{"formula": "NiLaSi2", "sg": "R3m, rhombohedral", "case": "constrained to the SrNiSi2 lattice", "xc": "r²SCAN+rVV10", "average DOS within approximately ±0.2 eV of the Fermi level [states/eV per atom]": 0.479, "average vF [10⁵ m/s]": 4.088}
{"formula": "HfAu", "sg": "P4/nmm", "xc": "DFT-r2SCAN", "average DOS within approximately ±0.2 eV of the Fermi level [states/eV per atom]": 0.459, "average vF [10⁵ m/s]": 5.289}